Calculated properties

crystal	space group	functional	result	expt.
KLaBe2Si2	P-3m1	r2SCAN	density ρ 3.11 g/cm^3; signed distance to the hull of all other phases (positive above) 188 meV/atom; cohesive energy per atom 3.83 eV/atom; total DOS at the Fermi energy 0.23 per eV per atom	-
Ti2MoReRh2C3	P6_3mc	r2SCAN	density ρ 9.86 g/cm^3; signed distance to the hull of all other phases (positive above) 100 meV/atom; cohesive energy per atom 6.73 eV/atom; total DOS at the Fermi energy 0.47 per eV per atom	-
TaGeSi	P4/nmm	r2SCAN	density ρ 9.71 g/cm^3; signed distance to the hull of all other phases (positive above) 94 meV/atom; cohesive energy per atom 5.79 eV/atom; total DOS at the Fermi energy 0.41 per eV per atom	-
SrNiO3	Pnma	r²SCAN+U	density ρ 5.36 g/cm^3; signed distance to the hull of all other phases (positive above) -49 meV/atom	-
Cu4NiPt4IrTe11I4	C2/m	r²SCAN+rVV10	density ρ 8.10 g/cm^3; signed distance to the hull of all other phases (positive above) 98 meV/atom; cohesive energy per atom 3.71 eV/atom; total DOS at the Fermi energy 0.21 per eV per atom	-
CsTi12B6O6N6	P-62m	r²SCAN+rVV10	density ρ 4.49 g/cm^3; cohesive energy per atom 6.73 eV/atom; total DOS at the Fermi energy 0.217 per eV per atom	-
La2Au3Al	Pmm2	r2SCAN	density ρ 10.26 g/cm^3; signed distance to the hull of all other phases (positive above) 8 meV/atom; cohesive energy per atom 4.49 eV/atom; total DOS at the Fermi energy 0.64 per eV per atom	-
TlHgGe2O7	Imma	r2SCAN	density ρ 8.90 g/cm^3; signed distance to the hull of all other phases (positive above) 92 meV/atom; cohesive energy per atom 3.87 eV/atom; total DOS at the Fermi energy 0.32 per eV per atom	-
In2(CN2)3	P6_3/mcm	r²SCAN+rVV10	density ρ 3.88 g/cm^3; cohesive energy per atom 5.20 eV/atom	-
Mn2Fe2Rh5Hg3	I-4m2	r2SCAN	density ρ 11.52 g/cm^3; signed distance to the hull of all other phases (positive above) 50 meV/atom; cohesive energy per atom 3.91 eV/atom; total DOS at the Fermi energy 0.52 per eV per atom	-
Os2As2TeSe	P2_1	r²SCAN+rVV10	density ρ 10.76 g/cm^3; signed distance to the hull of all other phases (positive above) 94 meV/atom; cohesive energy per atom 4.92 eV/atom	-
SrLaScZrO6	Pc	r2SCAN	density ρ 5.60 g/cm^3; signed distance to the hull of all other phases (positive above) 7 meV/atom; cohesive energy per atom 6.94 eV/atom	-
Sr3MoO6	R-3	r²SCAN+U	density ρ 4.74 g/cm^3; signed distance to the hull of all other phases (positive above) 27 meV/atom	-
Ni2Sc2O7	Fd-3m	r2SCAN	density ρ 5.03 g/cm^3; signed distance to the hull of all other phases (positive above) -31 meV/atom; cohesive energy per atom 5.66 eV/atom	-
TaFeOsAl	F-43m	r2SCAN	density ρ 13.58 g/cm^3; signed distance to the hull of all other phases (positive above) 7 meV/atom; cohesive energy per atom 6.55 eV/atom	-
KNaSr4Si4P2N12	P2_1	PBEsol	density ρ 3.85 g/cm^3; signed distance to the hull of all other phases (positive above) 40 meV/atom	-
YSiTe3	P21/c	r²SCAN+rVV10	density ρ 5.50 g/cm^3; signed distance to the hull of all other phases (positive above) 41 meV/atom; cohesive energy per atom 4.21 eV/atom	-
In2Se3	R-3c	r²SCAN+rVV10	density ρ 6.06 g/cm^3; signed distance to the hull of all other phases (positive above) 23 meV/atom; cohesive energy per atom 3.32 eV/atom; total DOS at the Fermi energy 0.01 per eV per atom	In2Se3 (phase not stated): density 5.67 g/cm³ (300 K), cohesive energy 3.05 eV per atom (heats of formation)
CsNb12C8Se8	P-3m1	r2SCAN	density ρ 6.02 g/cm^3; signed distance to the hull of all other phases (positive above) 42 meV/atom; cohesive energy per atom 6.32 eV/atom; total DOS at the Fermi energy 0.36 per eV per atom	-
SrCa6Zn8Os(CO3)16	R-3	r2SCAN	density ρ 3.92 g/cm^3; signed distance to the hull of all other phases (positive above) 42 meV/atom; cohesive energy per atom 5.54 eV/atom	-
SnWO4 (tin(II) tungstate)	P2_1/c	r2SCAN	density ρ 6.94 g/cm^3; signed distance to the hull of all other phases (positive above) 26 meV/atom; cohesive energy per atom 5.76 eV/atom	-
CuZn4S4Cl	P2_13	r2SCAN	density ρ 4.10 g/cm^3; signed distance to the hull of all other phases (positive above) 51 meV/atom; cohesive energy per atom 3.17 eV/atom	-
TiWFe4Al2	P4/mmm	r2SCAN	density ρ 8.76 g/cm^3; signed distance to the hull of all other phases (positive above) 0 meV/atom; cohesive energy per atom 5.05 eV/atom	-
Ba5Mg18Ge13	P-62m	r2SCAN	density ρ 4.09 g/cm^3; signed distance to the hull of all other phases (positive above) 5 meV/atom; cohesive energy per atom 3.03 eV/atom; total DOS at the Fermi energy 0.08 per eV per atom	-
Zr2O3 (dizirconium trioxide)	P4_2/nmc	r2SCAN	density ρ 6.79 g/cm^3; cohesive energy per atom 7.36 eV/atom; total DOS at the Fermi energy 0.162 per eV per atom	-
AgZnTe2	I-42d	r2SCAN	density ρ 5.98 g/cm^3; signed distance to the hull of all other phases (positive above) 97 meV/atom; cohesive energy per atom 2.45 eV/atom; total DOS at the Fermi energy 0.72 per eV per atom	-
Mg5Zn2O7	Pmmn	r2SCAN	density ρ 4.59 g/cm^3; signed distance to the hull of all other phases (positive above) 30 meV/atom; cohesive energy per atom 4.80 eV/atom	-
Fe3Co4Ga	P4/mmm	r2SCAN	density ρ 8.56 g/cm^3; signed distance to the hull of all other phases (positive above) 0 meV/atom; cohesive energy per atom 4.71 eV/atom; total DOS at the Fermi energy 0.17 per eV per atom	-
MgZr6N8	Fm-3m	PBEsol	density ρ 6.28 g/cm^3; signed distance to the hull of all other phases (positive above) 71 meV/atom; total DOS at the Fermi energy 0.14 per eV per atom	-
TaSbO4F2	P3_2	r2SCAN	density ρ 6.02 g/cm^3; signed distance to the hull of all other phases (positive above) 20 meV/atom; cohesive energy per atom 5.45 eV/atom	-
ZrNbTe8	P4/mcc	r²SCAN+rVV10	density ρ 6.62 g/cm^3; signed distance to the hull of all other phases (positive above) 20 meV/atom; cohesive energy per atom 3.79 eV/atom; total DOS at the Fermi energy 0.27 per eV per atom	-
Ag2Cd2Be2AlBS8	P-4	r²SCAN+rVV10	density ρ 4.20 g/cm^3; signed distance to the hull of all other phases (positive above) 33 meV/atom; cohesive energy per atom 4.00 eV/atom	-